DFT results

Within r2SCAN+U fit to orders, mean field, LiNbO3-type FeGaO3 (transition: Néel) is found to have a mean-field Néel temperature by the fit to orders of 590 K.